{"formula": "InGa3Al2P4As2", "sg": "Cm", "xc": "vdW-DF3-opt1", "remark": "doubtful: it includes the strain energy of another functional's geometry", "ΔH_mix relative to Ga2AlP2As (Cm) and In2AlP2As (Cm) [meV per atom]": 10.01}